First-principles data

Q: What does r²SCAN give for AuPd4V in Pmmm, No. 47?
A: The modulus of the gold nuclear quadrupole coupling e²Qq/h is 27.4 MHz and the highest nuclear quadrupole resonance frequency of gold is 14.6 MHz.